Within B3LYP, Pb7BiZr8O24 (space group P1) (remark: the magnetic order is undecided) is found to have a magnetic moment of 0.03 μB/atom.

The (103) surface of CaY2O2 (space group I4/mmm) was studied in r2SCAN+rVV10, where its work function equals 2.99 eV.

Interstitial Br in MgRu2O6 (space group P42/mnm) was studied in r2SCAN (remark: may include the filling of a band), where its binding energy of one added Br atom equals -5.05 eV.

A (101)-oriented surface of MnIrO4 (space group I4_1md) was studied in r2SCAN (remark: may be polar), where its surface energy equals 1.88 J/m2.

Within r2SCAN+rVV10, Tl2Cu2Hf3Se8 (space group C2/m) is found to have a formation energy of -1.11 eV/atom.

Within r2SCAN, a (11-20)-oriented surface of Mg3TeO6 (space group R-3) is found to have a surface energy of 1.34 J/m2.

Within r2SCAN, a (110)-oriented surface of AgAlSnS4 (space group P4_322) is found to have a surface energy of 0.46 J/m2.

Within a hydrogen-like model (on r2SCAN's band mass), In_Be in BeGeAsP (space group Cc) (remark: a hydrogen-like estimate) is found to have a defect's donor level by HSE06, below the conduction-band bottom of 0.04 eV and a defect's deepest level by HSE06, from the nearer band edge of 0.04 eV.